We ran optB86b-vdW on AbA-BcB-AbA-BcB-CaC-stacked 5L MoSe$_2$ (sites lettered from the bottom, anions in capitals) (remark: not checked against measurements) and found that its valence band maximum with respect to the top-surface vacuum level is -5.256 eV and its CB edge position vs. top vacuum level is -4.322 eV.
When a bilayer of GaSe-type GaInS2 (S-In-Ga-S from the bottom) on ZrS2 in AbC AccA stacking (sites lettered from the bottom, anions in capitals, strained to a common lattice) is calculated with optB86b-vdW (remark: not checked against measurements), the valence band maximum with respect to the top-surface vacuum level is -6.184 eV and the CB edge position vs. top vacuum level is -5.040 eV.
When an AP-stacked CdI$_2$-type ZnBr$_2$-on-SnS$_2$ bilayer in the AbC BaC registry (sites lettered from the bottom, anions in capitals, strained to a common lattice) is calculated with optB86b-vdW (remark: not checked against measurements), the valence band maximum with respect to the top-surface vacuum level is -6.837 eV and the CB edge position vs. top vacuum level is -5.331 eV.
We ran rev-vdW-DF2 with spin-orbit coupling on a bilayer of HfSSe (Se-Hf-S from the bottom) on GaSe in AbbA CbA stacking (sites lettered from the bottom, anions in capitals, strained to a common lattice) (remark: not checked against measurements) and found that its VBM relative to the vacuum level above (at 0.14 of the way from Γ to K) is -5.855 eV, its layer-resolved VBM weight (layer 1, numbered bottom to top) is 77 %, its layer-resolved VBM weight (layer 2, numbered bottom to top) is 23 %, its E$_C$(M) − E$_{vac}$,top is -5.158 eV, its layer 1 character of the conduction-band minimum (bottom layer = 1) is 1 % and its layer 2 character of the conduction-band minimum (bottom layer = 1) is 99 %.
We ran HSE06 on r2SCAN+rVV10 geometries on R-type (parallel) bilayer GaS with the stacking sequence AbbA BccB (at -2% biaxial strain, sites lettered from the bottom, anions in capitals) (remark: not checked against measurements) and found that its VBM relative to the vacuum level above (at 0.20 of the way from Γ to K) is -6.656 eV, its layer-resolved VBM weight (layer 1, numbered bottom to top) is 49 %, its layer-resolved VBM weight (layer 2, numbered bottom to top) is 51 %, its E$_C$(M) − E$_{vac}$,top is -3.610 eV, its layer 1 character of the conduction-band minimum (bottom layer = 1) is 49 % and its layer 2 character of the conduction-band minimum (bottom layer = 1) is 51 %.
We ran rev-vdW-DF2 with spin-orbit coupling on a parallel bilayer of GaSe-type AlSe on GaSe in AbbA BccB stacking (sites lettered from the bottom, anions in capitals, strained to a common lattice) (remark: not checked against measurements) and found that its VBM relative to the vacuum level above (at 0.14 of the way from Γ to K) is -5.684 eV, its layer-resolved VBM weight (layer 1, numbered bottom to top) is 61 %, its layer-resolved VBM weight (layer 2, numbered bottom to top) is 39 %, its E$_C$(M) − E$_{vac}$,top is -4.104 eV, its layer 1 character of the conduction-band minimum (bottom layer = 1) is 29 % and its layer 2 character of the conduction-band minimum (bottom layer = 1) is 71 %.
When a bilayer of SnSSe (Se-Sn-S from the bottom) on SnSe$_2$ in AbC AcB stacking (sites lettered from the bottom, anions in capitals, strained to a common lattice) is calculated with rev-vdW-DF2 with spin-orbit coupling (remark: not checked against measurements), the VBM at Γ relative to the vacuum level above is -6.272 eV, the layer-resolved VBM weight (layer 1, numbered bottom to top) is 90 %, the layer-resolved VBM weight (layer 2, numbered bottom to top) is 10 %, the E$_C$(M) − E$_{vac}$,top is -5.742 eV, the layer 1 character of the conduction-band minimum (bottom layer = 1) is 36 % and the layer 2 character of the conduction-band minimum (bottom layer = 1) is 64 %.
We ran r2SCAN+rVV10 on single-layer α-In$_2$Se$_3$-structured AlInS$_3$ with atomic planes S/Al/S/In/S from the bottom up (the polar form is the one with its fourfold metal below, in the reversed form with its fourfold metal above, on the polar form's lattice) (remark: not checked against measurements) and found that its VBM at K relative to the vacuum level above is -5.806 eV and its E$_{CBM}$(Γ) − E$_{vac}$ (top side) is -3.711 eV.
When R-type (parallel) bilayer GaSe with the stacking sequence AbbA BccB (under a vertical pressure of 8 GPa, sites lettered from the bottom, anions in capitals) is calculated with rev-vdW-DF2 (remark: not checked against measurements), the valence band maximum with respect to the top-surface vacuum level is -5.313 eV and the CB edge position vs. top vacuum level is -4.335 eV.
When single-layer GaSe-structured AlS atop a polar single layer of α-In$_2$Se$_3$-structured Ga$_2$S$_3$ (1×1 on 1×1 cells, the polar layer strained to fit, the polar layer's dipole towards GaSe-type AlS, which lies on its fourfold side) is calculated with rev-vdW-DF2 (remark: not checked against measurements), the valence band maximum with respect to the top-surface vacuum level is -5.415 eV and the CB edge position vs. top vacuum level is -4.324 eV.
We ran rev-vdW-DF2 with spin-orbit coupling on a bilayer of MoSiGeN4 (N-Si-N-Mo-N-Ge-N from the bottom) on WSi2N4 in AbBcBbA BcCaCcB stacking (sites lettered from the bottom, anions in capitals, strained to a common lattice) (remark: not checked against measurements) and found that its VBM at Γ relative to the vacuum level above is -5.707 eV, its layer-resolved VBM weight (layer 1, numbered bottom to top) is 98 %, its layer-resolved VBM weight (layer 2, numbered bottom to top) is 2 %, its conduction band minimum at K relative to the top vacuum level is -4.525 eV, its layer 1 character of the conduction-band minimum (bottom layer = 1) is 0.00 % and its layer 2 character of the conduction-band minimum (bottom layer = 1) is 100 %.
We ran rev-vdW-DF2 with spin-orbit coupling on an anti-aligned CdCl$_2$ bilayer in the AbC AcB registry (sites lettered from the bottom, anions in capitals) (remark: not checked against measurements) and found that its VBM at Γ relative to the vacuum level above is -8.078 eV, its layer-resolved VBM weight (layer 1, numbered bottom to top) is 45 %, its layer-resolved VBM weight (layer 2, numbered bottom to top) is 55 %, its E$_{CBM}$(Γ) − E$_{vac}$ (top side) is -4.475 eV, its layer 1 character of the conduction-band minimum (bottom layer = 1) is 51 % and its layer 2 character of the conduction-band minimum (bottom layer = 1) is 49 %.
When a bilayer of ZrSSe (S-Zr-Se from the bottom) on HfSe$_2$ in AbC AcB stacking (sites lettered from the bottom, anions in capitals, strained to a common lattice) is calculated with r2SCAN+rVV10 (remark: not checked against measurements), the VBM at Γ relative to the vacuum level above is -5.941 eV, the layer-resolved VBM weight (layer 1, numbered bottom to top) is 99 %, the layer-resolved VBM weight (layer 2, numbered bottom to top) is 1 %, the E$_C$(M) − E$_{vac}$,top is -5.209 eV, the layer 1 character of the conduction-band minimum (bottom layer = 1) is 3 % and the layer 2 character of the conduction-band minimum (bottom layer = 1) is 97 %.
When a bilayer of GaSe-type Ga2SSe (Se-Ga-Ga-S from the bottom) on ZrS2 in AbC BaaB stacking (sites lettered from the bottom, anions in capitals, strained to a common lattice) is calculated with optB86b-vdW (remark: not checked against measurements), the valence band maximum with respect to the top-surface vacuum level is -6.243 eV and the CB edge position vs. top vacuum level is -5.689 eV.
When ML PtSe$_2$ atop polar ML CuBiP$_2$Se$_6$ (√3×√3 on 1×1 cells, rotated by 30°, the polar layer strained to fit, the polar layer's dipole towards PtSe2, which lies on its side with the Cu) is calculated with r2SCAN+rVV10 (remark: not checked against measurements), the valence band maximum relative to the vacuum above (at 0.47 of the way from Γ to M in the supercell's folded zone) is -5.706 eV, the layer-resolved VBM weight (layer 1, numbered bottom to top) is 74 %, the layer-resolved VBM weight (layer 2, numbered bottom to top) is 26 %, the conduction band minimum relative to the vacuum above (at 0.71 of the way from Γ to K in the supercell's folded zone) is -4.398 eV, the layer 1 character of the conduction-band minimum (bottom layer = 1) is 8 % and the layer 2 character of the conduction-band minimum (bottom layer = 1) is 92 %.
We ran HSE06 on r2SCAN+rVV10 geometries on single-layer α-In$_2$Se$_3$-structured AlInTe$_3$ with atomic planes Te/Al/Te/In/Te from the bottom up (the polar form is the one with its fourfold metal below, in the reversed form with its fourfold metal above, on the polar form's lattice) (remark: not checked against measurements) and found that its E$_{VBM}$ − E$_{vac}$(top) at 0.36 of the way from Γ to M is -5.043 eV and its lowest conduction-band energy referred to the vacuum above (at 0.95 of the way from the zone centre to M) is -3.424 eV.